First-principles data

A neutral O interstitial in HfRhSn (space group P-62c) (36-atom cell, from the pure elements) was studied in r2SCAN (remark: doubtful), where its formation energy equals -3.17 eV. Within HSE06, CaHgO<sub>2</sub> (space group C2/m, #12) is found to have a volume of 17.5 Å³/atom. Within MACE-MPA-0 (machine-learned potential), IrAsTe (space group P2<sub>1</sub>3, #198) is found to have a volume of 20.5 Å³/atom. The (110) surface plane of ordered Hg<sub>0.5</sub>Zn<sub>0.5</sub>O (space group I-42d, #122) (t<sub>film</sub> = 3.5 Å) was studied in vdW-DF3-opt1 (remark: doubtful: it includes the strain energy of another functional's geometry), where its surface energy equals 0.60 J/m2.